crystal; symmetry; case; theory; remark; result
reaction Al(CH3CH(CH2)CH3)(acac)* → Al(acac)* + CH3CH(CH2)CH3* on Al/Cu-terminated η2-CuAl(001) (axes b < c < a); -; acac: acetylacetonate; harmonic transition-state theory on RPBE//rev-vdW-DF2; "the barrier may be too low, as DFT didn't follow the whole path; a much lower path may exist"; "log10 of the forward rate constant in s⁻¹ (200 °C) -1.5; log10 of the forward rate constant in s⁻¹ (300 °C) 1.2; log10 of the forward rate constant in s⁻¹ (400 °C) 3.2; log10 of the backward rate constant in s⁻¹ (300 °C, per site at unit coverages) 6.1"
bare Ir(111) substrate; -; ordered monolayer of the carboxylic acid C13H26O2 (R-COOH → RCOO* + ½ H2, R = dodecyl), surface density 3.93 molecules per nm², 1 in each cell; optB88-vdW on rev-vdW-DF2 geometries; "not checked against measurements; a thicker slab probably binds a little more strongly"; reaction energy per molecule (from the uncoated surface and the gas, negative if favourable) -2.17 eV
CH3C(O)CC(CH3)O* → CH3CCC(CH3)O* + O* on Al/Rh-terminated RhAl(110) with 5.9 O per nm² already adsorbed; -; periodic surface cell of 1.01 square nanometres; rev-vdW-DF2; "this method missed its lab check on clean surfaces' barriers; the surface itself rearranges"; "activation barrier from the adsorbed reactant 0.61 eV; reverse activation barrier from the separately adsorbed products 1.14 eV; energy of the transition state less that on the clean surface, both relative to the gas -0.02 eV"
amorphous In-Ga-Zn oxide (In:Ga:Zn = 10:1:1); -; "Zn atom (bonded to 4 O; 3.63 Å from the defect) at an O vacancy (charge 0; the missing O was bonded to 3 In; nearest metals In at 2.1 Å, In at 2.2 Å, In at 2.8 Å, In at 3.6 Å and In at 3.6 Å)"; LAK on r²SCAN geometries; "such values missed their lab check; a learned potential made the glass; it may ionize in a larger cell; includes a lasting rearrangement of the glass"; quadrupole coupling C_Q of ⁶⁷Zn 26.7 MHz
tetragonal GeO2; -; Ir on the Ge site (Ir_Ge), charge 0, spin 1/2, about D2h symmetry, nucleus: O with 3 Ge at 1.86 to 1.92 Å, 3.47 Å from the atom with the most spin, mean of 4 alike; PBEsol on HSE06 geometries; -; "isotropic ¹⁷O hyperfine coupling a 0.98 MHz; axial ¹⁷O hyperfine coupling b (A∥ = a + 2b) 0.33 MHz; quadrupole coupling eQVzz/h of ¹⁷O 7.74 MHz; net spin on the atom (in its Voronoi cell) 0.002 electrons"
gaseous SnCl3(OEt); -; name: trichloro(ethoxo)tin; G0W0@ωB97X-D3(BJ)//ωB97X-D3(BJ); -; binding energy of occupied level 1 (counted from the highest, with levels of like energy grouped) 11.1 eV
bcc W; -; Nb–vacancy pair moving on the W sublattice, path: the lowest for long-range travel; GGA-PBEsol; this method missed its lab check; "lowest principal value of the saddle's elastic dipole less the ground state's orientation average (positive if it expands the crystal) -4.9 eV; middle principal value of the saddle's elastic dipole less the ground state's orientation average (positive if it expands the crystal) 4.1 eV; highest principal value of the saddle's elastic dipole less the ground state's orientation average (positive if it expands the crystal) 4.6 eV"
amorphous Ga-Zn-O with Ga:Zn = 5:1; -; "O atom (bonded to 2 Ga and 1 Zn; 3.45 Å from the defect) at an O vacancy holding one H (charge +1; as H on metal; the missing O was bonded to 2 Ga and 1 Zn; nearest metals Ga at 1.8 Å, Ga at 2.2 Å, Zn at 2.4 Å, Ga at 2.9 Å and Ga at 3.1 Å)"; LAK on r²SCAN geometries; "such values missed their lab check; a learned potential made the glass"; quadrupole coupling C_Q of ¹⁷O -5.10 MHz
dissociation of adsorbed Si3H8 into adsorbed SiH3SiH2 and SiH3 on the Ni/Si-terminated NiSi(111) surface bearing 2.6 PF3 per nm²; -; periodic surface cell of 1.16 square nanometres; harmonic transition-state theory on optB88-vdW//rev-vdW-DF2; "the same calculation in rev-vdW-DF2 missed its lab check on clean surfaces' barriers; the layer rearranges into a higher form than its reference, and a lower one may exist; a lower path, on which other bonds change too, may exist"; "log10 of the backward rate constant in s⁻¹ (300 °C, per site at unit coverages) -10.2; log10 of the reaction probability per collision from the gas (300 °C, if the layer doesn't block it) -11.8"
monoclinic HfO2; P21/c; Sc on Hf's site next to a vacancy of O, charge 0, spin 1/2, on the O site with 3 Hf at a mean 2.08 Å, about C1 symmetry, nucleus: O with 3 Hf at 2.04 to 2.16 Å, 3.73 Å from the atom with the most spin; HSE; -; "isotropic ¹⁷O hyperfine coupling a -7.91 MHz; axial ¹⁷O hyperfine coupling b (A∥ = a + 2b) -1.41 MHz; quadrupole coupling eQVzz/h of ¹⁷O 1.13 MHz; field-gradient asymmetry η 0.62; net spin on the atom (in its Voronoi cell) 0.035 electrons; net s spin on the atom (in its PAW sphere) 0.001 electrons"
single Na adatom on monolayer WS2; -; -; transition-state theory on r²SCAN+rVV10; "this method missed its lab check on barriers; only a scale, as the barrier is under 3 kT"; "rate per path of hopping in the easiest direction (100 °C) 2.2e+11 s⁻¹; rate per path of hopping in the easiest direction (250 °C) 4.4e+11 s⁻¹; rate per path of hopping in the easiest direction (400 °C) 6.5e+11 s⁻¹"
Cu; Fm-3m; cleavage through a sheet of Se on Cu sites in the (100) plane, 3.92 Se per nm² or 1 per 4 primitive cells of the plane, neutral cell, cut between atomic planes 1.79 Å apart; PBEsol on rescaled r²SCAN geometries; not checked against measurements; relaxed work of separation (both faces together) 2.60 J/m²
β-Si3N4(0001) with 6.0 NH2 and 6.0 NH per nm²; -; "band of the bend of CH bonded to two C and Ru (mixed with the C-C stretch of CH bonded to two C and Ru; the highest in wavenumber of 4 such; one mode per cell) at the reacting site after the step N-H* + Ru(EtCp)(dmpd) → N-Ru(EtCp)* + Hdmpd (dmpd = 2,4-dimethylpentadienyl), 1.5 nm² cell"; r²SCAN+rVV10; "not checked against measurements; the product may have lower forms"; infrared intensity (per cell, field normal to the surface) 0.1 km/mol
hexagonal GaN; -; P–F defect pair (P_N–F_i), charge -1, Cs symmetry, local vibrational mode: the 6th highest of 9, mostly of atoms other than the defect's F, in a phonon gap; r²SCAN; the structure may be metastable in r2SCAN; "share of the mode's kinetic energy (on a P 2.37 Å from the defect's F) 0.70; share of the mode's kinetic energy (on a nearby Ga) 0.14; share of the mode's kinetic energy (on a Ga 2.12 Å from the defect's F) 0.09"
gas-phase dissociation Pt(CO)3(py) → Pt(CO)2(py) + CO; -; py: pyridine; B2GP-PLYP-D3(BJ)//ωB97X-D3(BJ); not checked against measurements; bond dissociation energy at 0 K 0.72 eV
Sn diffusion along the Σ7 (21-30)[0001] symmetric tilt grain boundary in hcp Ru; -; -; GGA-PBEsol; the same calculation in r2SCAN missed its lab check; "energy of the substitutional Sn above the most stable state of Sn there 0.00 eV; energy of the pair of substitutional Sn and a vacancy on Ru sites above the most stable state of Sn there 0.95 eV; energy of the Sn interstitial or interstitialcy above the most stable state of Sn there 2.08 eV"
rhodium (100) substrate carrying an adsorbed layer of atomic fluorine; -; periodic surface cell of 1.16 square nanometres; optB88-vdW//rev-vdW-DF2; -; "mean formation energy per adsorbate (0.9 per nm², against F2(g)) -2.90 eV; mean formation energy per adsorbate (2.6 per nm², against F2(g)) -2.90 eV; mean formation energy per adsorbate (5.2 per nm², against F2(g)) -2.87 eV; mean formation energy per adsorbate (7.7 per nm², against F2(g)) -2.81 eV; mean formation energy per adsorbate (10.3 per nm², against F2(g)) -2.70 eV; mean formation energy per adsorbate (13.8 per nm², against F2(g)) -2.55 eV"
amorphous phase of Al3O3N; -; reaction Al-O + H2 → Al-H + H-O of one molecule with one Al-O bond, attack at Al bearing 2 O and 2 N, one 1.79 Å bond chosen as representative, leaving O attached to 3 Al with its other bonds 119° and 139° from it; transition-state theory on r²SCAN+rVV10; "not checked against measurements; a learned potential made the glass; other bonds change too; may be several orders of magnitude too high; the search is unsure in glasses with a metal; rough, as the saddle's unstable mode wasn't resolved; the attacked bond doesn't fully break; no tunnelling or back reaction"; log10 of the rate per bond in s⁻¹ (in equilibrium with the gas at 1 bar, 25 °C) -42.0
elementary step SiBr4* → SiBr3* + Br* on the Si-terminated (110) surface of Mo3Si at a preadsorbed Si coverage of 11.8 nm⁻²; -; periodic surface cell of 1.35 square nanometres; optB88-vdW//rev-vdW-DF2; "not checked against measurements; the surface itself rearranges"; reaction energy (each species adsorbed separately) -0.95 eV
hexagonal Re; P63/mmc, no. 194; suspended 0.65 nm diameter [0001]-oriented nanowire, periodic cell of 10 atoms, current parallel to the wire, at 300 K; PBEsol + non-self-consistent spin-orbit coupling on rescaled r²SCAN geometries; not checked against measurements; "ballistic conductance 6.09 G₀; ballistic conductance per cross-sectional area 1.44 ×10¹⁵ S/m²; ratio to the bulk's ballistic conductance per area 1.45; ratio to the bulk's conductivity (at the same constant relaxation time) 1.09"
hafnon (HfSiO4); -; Cu on the Hf site (Cu_Hf), charge 0, spin 3/2, about Cs symmetry, nucleus: O with 1 Si at 1.62 Å, 1 Cu at 2.18 Å and 1 Hf at 2.21 Å, 2.18 Å from the atom with the most spin, mean of 2 alike; DD-PBE0 on HSE06 geometries; "a lower, rearranged state exists; the ground state is unsure"; "isotropic ¹⁷O hyperfine coupling a -16.8 MHz; axial ¹⁷O hyperfine coupling b (A∥ = a + 2b) -3.66 MHz; quadrupole coupling eQVzz/h of ¹⁷O 3.87 MHz; net spin on the atom (in its Voronoi cell) 0.067 electrons"
a shorted capacitor of polar (Pca21) Hf0.5Zr0.5O2 (111) between Ir(111) electrodes; -; 6 cation planes thick, ordered alloy, fcc Ir strained to fit the film, abrupt single-domain model, polarization counted from cubic fluorite, with 1/2 H added for each outermost cation at its top interface, polarized away from the top interface, at the interface that the polarization points toward; r²SCAN+rVV10; not checked against measurements; "areal density of contacts from the film's Hf to the electrode's Ir 13.3 per nm²; shortest length of contacts from the film's Hf to the electrode's Ir 2.96 Å; mean length of contacts from the film's Hf to the electrode's Ir 3.28 Å"
H at an interstitial site in amorphous In-Ga oxide (In:Ga = 1:1 at. ratio); -; N = 180 atoms, sample 6; HSE06 + transition-state theory with r²SCAN prefactors; "a learned potential made the glass; the activation energy is too high, to judge by measurements"; log10 of the defect's diffusivity in cm²/s (charge +1, at 100 °C) -19.9
gas-phase dissociation Fe(CO)4(NMe3) → Fe(CO)4 + NMe3; -; -; r²SCAN-D4//ωB97X-D3(BJ); "not checked against measurements; the double hybrid and the other functionals disagree; a ground state's spin is unsure"; bond dissociation energy at 0 K 1.28 eV
InMe3 adsorbed on bare anatase TiO2(001); -; 0.78 intact molecules per nm²; r²SCAN+rVV10; "partly dissociated, with a bond stretched by over 18%; the real surface's reconstruction is left out; the surface is metastable, as it has a lower form; at best metastable, as a reacted form is lower in r2SCAN+rVV10; a bond of the surface opens"; "shortest bond from adsorbate C to surface Ti 2.15 Å; shortest bond from adsorbate In to surface O 2.10 Å; largest change in In-C bond length on adsorption 0.441 Å"
HfO2 (polar orthorhombic, No. 29) doped with Sr and Mo on 3.12% and 3.12% of the cation sites respectively; -; zero stress, one Hf30SrMoO64 special quasirandom structure (SQS); DFT-LDA; not checked against measurements; "Hill bulk modulus 223 GPa; Hill shear modulus 112 GPa"
gaseous SiF2(hmds); -; name: (bis(trimethylsilyl)amido)difluorosilicon; ωB97M-V//ωB97X-D3(BJ); not checked against measurements; adiabatic ionization energy (the cation is rearranged) 5.23 eV
amorphous Ga-Zn-O with Ga:Zn = 1:1; -; "O atom (bonded to 1 Ga and 2 Zn; 2.42 Å from the defect) at an O vacancy (charge +2; the missing O was bonded to 2 Ga and 1 Zn; nearest metals Zn at 1.8 Å, Ga at 2.0 Å, Ga at 2.4 Å, Ga at 3.0 Å and Zn at 3.2 Å)"; HSE06 on r²SCAN geometries; "such values missed their lab check; a learned potential made the glass"; quadrupole coupling C_Q of ¹⁷O 5.22 MHz
hexagonal ZrB2; P6/mmm, no. 191; vanadium hopping between interstitial positions; PBEsol on r²SCAN geometries; not checked against measurements; "migration barrier (within the (001) plane) 0.94 eV; migration barrier (in all three dimensions) 0.96 eV"
SiMe4 adsorbed on Si(111), with one Cl on each top Si atom; -; coverage 0.87 per nm², intact; r²SCAN+rVV10; -; shortest nonbonded distance from adsorbate H to surface Cl 2.92 Å
amorphous In-Zn-O with In:Zn = 1:3; -; "Zn atom (bonded to 3 O; 3.89 Å from the defect) at interstitial H (charge +1; as a hydroxyl; nearest metals Zn at 2.3 Å, Zn at 2.5 Å, In at 2.6 Å, In at 2.9 Å and Zn at 2.9 Å)"; r²SCAN; "such values missed their lab check; a learned potential made the glass; includes a lasting rearrangement of the glass"; "quadrupole coupling C_Q of ⁶⁷Zn 54.7 MHz; field-gradient asymmetry η 0.13"
Cl_O in amorphous In-Ga-Zn-O (In:Ga:Zn = 1:3:6); -; site-averaged; HISS; "a learned potential made the glass; not checked against measurements; a lower hop is often missed; one hop doesn't show how mobile it is; the sites that gave a value needn't be typical"; lowest single-hop barrier (charge +1, Cl moves to another place) 1.28 eV